Simulation summary

orthorhombic BaCu3O4 in Cmmm, Si_{Cu} (site 1 of 2), on 1 of 12 sublattice sites
functional: HSEsol
remark: doubtful: the moment doesn't fit the electron count, so bands are partly filled on this k-mesh
theoretical max. energy gap near EF: 1.584 eV
theoretical energy gap between occupied and unoccupied states: 0.000 eV
net spin magnetic moment per cell: 3.249 μ_B
largest on-site spin moment: 0.630 μ_B

tetragonal Cu2AsO4 in I4_1/amd, Sn_{As}, on 1 of 4 sublattice sites
functional: PET-OMat-S (machine-learned potential)
energy of substitution: -0.50 eV

cubic Ca6HfSe2S6 in Fm-3m
functional: PET-OMAD-S (machine-learned potential)
B0: 51 GPa

(110) cubic PdAuIn2 surface in Fm-3m, film 4.7 angstroms in thickness
functional: DFT-PBEsol
specific surface energy: 0.70 J/m²

(11-20) hexagonal LaZnSi surface in P6_3/mmc, film 4.2 angstroms in thickness
functional: hybrid DFT (HSE06)
theoretical band-gap energy: 0.00 eV

BaMgPdZn in R3m, In substituting for Mg, 1 in 8
functional: DFT (r2SCAN)
lattice parameter a: 4.643 Å
unit-cell parameter c: 17.08 Å
doped-site bond distance d_avg, averaged over the 6 nearest neighbours: 2.748 Å
ΔV_atom/V_atom: 0.293 %

TiSnPt2Se8 in Cm, sheet, 2 layers
functional: HSE06+D3
theoretical band-gap energy: 1.14 eV

monoclinic Zr5N5O2 in C2/m, neutral V_{Zr} (next to 5 N and 2 O), 36-atom simulation cell
functional: DFT (r2SCAN)
D(E) averaged from about 0.4 eV below to about 0.4 eV above EF: 0.150 states/eV per atom

ZnHfN2 in P3m1, (11-20) surface, 8.1 Å film
functional: hybrid DFT (HSE06)
theoretical smallest valence-to-conduction band gap at the same k-point: 3.038 eV

monoclinic TaSnSe4 in C2/m, free-standing 2D crystal, N = 3 layers
functional: DFT (r2SCAN)
remark: doubtful
vacuum work function: 5.37 eV

tetragonal La2AgAu3Sn4 in P-4m2, neutral V_{La}, 30-atom simulation cell
functional: N12
D(E) averaged from about 0.4 eV below to about 0.4 eV above EF: 0.496 states/eV per atom

Rh2CoAl in Fm-3m, (110) surface, 8.3 Å film
functional: DFT (r2SCAN)
D(E) averaged from about 0.2 eV below to about 0.2 eV above EF: 0.477 states/eV per atom
largest on-site spin moment: 2.274 μ_B